Task: estimate the r2SCAN+rVV10 result for LuHfPO2 in #156.
Answer: energy of formation -3.0 eV per atom

Task: estimate the r2SCAN+rVV10 result for a (001) slab of NaPrSnSe3 (sodium praseodymium tin selenide) in #44 (remark: may be polar).
Answer: surface energy 0.5 J/m²